r²SCAN run on monoclinic HfO2, Os at the Hf position (Os_Hf), q = -2 finished: Bader charge of one O atom 2.0 Å from the defect center = -1.21 e, average Bader charge of 2 O atoms 2.1 Å from the defect center = -1.21 e, average Bader charge of 2 O atoms 2.2 Å from the defect center = -1.31 e, Bader charge of one O atom 2.3 Å from the defect center = -1.30 e, Bader charge of one Hf atom 2.9 Å from the defect center = 2.57 e, Bader charge of one O atom 2.9 Å from the defect center = -1.30 e